Task: estimate the r2SCAN+rVV10 result for a WC(101̄0) [P6̄m2]/SnO₂(110) [P4₂/mnm] junction.
Answer: smallest cross-interface atomic separation 2.12 angstrom and interface dipole (ID) -1.01 eV

Task: estimate the r2SCAN+rVV10 result for an Al(100) [Fm3̄m]/NaI(110) [Fm3̄m] junction, lattice match 4.
Answer: smallest cross-interface atomic separation 3.23 angstrom and interface dipole (ID) 0.431 eV

Task: estimate the r2SCAN+rVV10 result for a CaAg(001) [Cmcm]/BAs(111)A [F4̄3m] junction, lattice match 3.
Answer: smallest cross-interface atomic separation 2.38 angstrom and interface dipole (ID) -1.97 eV

Q: What does r2SCAN+rVV10 give for a Ni₂B(211) [I4/mcm]/ZnS(110) [F4̄3m] junction?
A: The smallest cross-interface atomic separation is 1.86 angstrom and the interface dipole (ID) is 0.477 eV.